DFT results

gaseous TiHCl2, name: dichlorohydridotitanium; binary-encounter-Bethe (BEB) theory on Hartree-Fock orbitals with an ωB97M-V threshold (remark: not checked against measurements; Hartree-Fock's electronic state may differ from DFT's); peak electron-impact total ionization cross section (TICS) 9.80 Å²; E(σ_max) for electron-impact ionization 72 eV
a-InGaZnO4 (cooling rate 270 K/ps), In atom (bonded to 5 O at 2.04 to 2.27 Å), defect-free, melt-quenched sample 3; HSE06 on r2SCAN geometries (remark: such values missed their lab check, which had only other elements; a learned potential made the glass; the sign means little, as η is near 1); C_Q(¹¹⁵In) 260 MHz